Sr3Rh2Pd2Sb4 (space group P-3m1) by r²SCAN+rVV10 → L* value 75, a* value 0.00, b* value 6, colour coordinate C* (CIELAB) 6
NiFe4W (space group No. 216) by r²SCAN → L* value 81, a* value 1, b* value 4, colour coordinate C* (CIELAB) 4
NiVB (space group No. 63) by r²SCAN → L* value 80, a* value -1, b* value -2, colour coordinate C* (CIELAB) 2
Mg2Au5Al (space group Pbam) by r²SCAN → L* value 91, a* value 0.00, b* value 3, colour coordinate C* (CIELAB) 3